DFT (PBE) run on LaYNb2O8 (C2), neutral yttrium on the niobium site (site 1 of 2), 24-atom host supercell, chemical potentials taken from the elemental phases (remark: doubtful: it includes the strain energy of another functional's geometry) finished: formation energy = 3.82 eV
PBE+D3 run on In5Sb4Bi (11-20) (R3m), 4.6 Å thick layer finished: ionization potential = 4.55 eV
DFT (PBEsol) run on Bi3SbSeSTe4, atomically thin sheet finished: ΔE_mix vs. isostructural 2D Bi3SbSe2Te4 and 2D Bi3SbS2Te4 = 1.117 meV/atom
DFT (PBEsol) run on Ba2SbVO6 (Fm-3m) finished: V/N = 13.2 Å³/atom
DFT (PBEsol) run on AlGa2P3 (I-4m2), neutral vacant aluminum site, 30-atom host supercell, chemical potentials taken from the elemental phases finished: formation energy = 4.88 eV
WC run on PbSO3 (P21/m), (010) surface, 8.0 Å film finished: conduction band minimum below the vacuum level = 3.29 eV
hybrid DFT (HSE06) run on In4AsP2Sb (I-42m) finished: calculated band gap = 0.69 eV
PBE+D4 run on CdHgZn2S4 (P3m1), (11-20) surface, 10.0 Å film finished: calculated minimum direct band gap = 1.487 eV